Simulation summary

formula	symmetry	system	functional	remark	electron band mass [mₑ]
K2NiF4-type Ca2GeO4	I4/mmm	+1.5% equibiaxial strain in (001), other strain components zero	revTPSS	-	0.39
C10H6O6	C2/c	-	HSE06+D3(BJ)	-	3.13
trigonal ordered Ga0.5Al0.5P0.5As0.5	P3m1	(0001) biaxial strain, ε = +1.5%	MS2	-	0.11
monoclinic C4O2S4	P21/c	at a pressure of 0.5 GPa	rVV10	-	3.08
ilmenite-type ZnTiO3	R-3	-1% uniaxial strain along [0001]	HSE06 hybrid DFT	-	2.80
trigonal Ba3As2S8	P-3m1	(0001) biaxial strain, ε = +1.5%	r2SCAN meta-GGA	-	0.43
CdB2O4	I4/m	-3.6% uniaxial strain along [001]	HSE06 hybrid DFT	-	0.63
monoclinic WZnO4	P2/c	+2% equibiaxial strain in (010), other strain components zero	DFT (PBEsol)	-	1.53
tetragonal Al2CaTe4	I422	-	HSE06 hybrid DFT	-	0.28
cubic SnBaF6	Fm-3m	+1.6% equibiaxial strain in (111), other strain components zero	DFT-LDA	-	0.73
marcasite FeS2	-	uniaxial [010] strain of +1.2%	DFT (PBEsol)	-	1.47
trigonal AlRbSe2O8	P-3m1	at a pressure of 16 GPa	mBJ	-	0.63
cubic CsPCl6	F-43m	-	DFT (PBEsol)	-	0.83
CO2	R-3c	at 0.5 GPa	HSE06+D3	-	0.70
rhombohedral SrB2PtO6	R-3	(0001) biaxial strain, ε = -1.2%	mBJ	-	2.16
orthorhombic C2HCl5	Pnma	at a pressure of 2 GPa	DFT-LDA	doubtful	2.46
rhombohedral ordered Sc0.25Al0.75N	R3m	-	DFT (PBEsol)	-	1.06
tetragonal Al2S3	I41md	at the lattice parameters of Al2Se3	WC	-	0.33
ZnAsP	I212121	-	DFT (PBEsol)	-	0.21
cubic CoNaCs2C6N6	Fm-3m	-	r2SCAN meta-GGA	doubtful: two programs disagree under PBEsol	6.49
monoclinic HfSr2Se4	P21/m	-	DFT (PBEsol)	-	0.59
monoclinic ordered BaAl1.5Ga0.5Se4	Pm	-	optB86b-vdW	-	0.54
trigonal ZnCd5SSe5	P3m1	-	TM	-	0.09
Rb3NbSe3Te	Cc	-	DFT (PBEsol)	-	1.00